the O-decorated 52.2° Σ75 (3 -4 0)/(2 -11 10) asymmetric GB of CsCl-structured NiAl (lowest arrangement found, 1.63 solute atoms per nm²) was studied in r²SCAN + Landauer transport (remark: this method missed its lab check on pure metals' clean boundaries; the solute changed the boundary's structure; a lower structure may exist; may depend on the cell's size; may not be converged), where its specific resistance added to the clean boundary's equals 0.152 fΩ m², its specific resistance equals 0.875 fΩ m², its mean electron reflection probability (incident from the (3 -4 0) grain) equals 47.2 %, its mean electron reflection probability (incident from the (2 -11 10) grain) equals 47.6 % and its Landauer conductance per area equals 0.5420 ×10¹⁵ S/m².